First-principles data

According to LDA, B2 nickel monoaluminide (remark: without LO-TO splitting) has a highest Γ-point phonon frequency of 310 cm⁻¹. According to PBEsol, HfZrGeO6 in P3m1 has a calculated VBM–CBM gap of 2.14 eV. At the PET-OMat-S+D3(BJ) (machine-learned potential) level, a free-standing 2D crystal of ScSbSe2Te (+0.5% biaxial strain in its plane) shows a minimum optical phonon frequency ω_min at the Γ point (imaginary modes negative) of 51.05 cm⁻¹. According to PBEsol, CsTlAs2F12 in P-1 (-1.2% biaxial strain in the (001) plane) has a calculated VBM–CBM gap of 3.97 eV.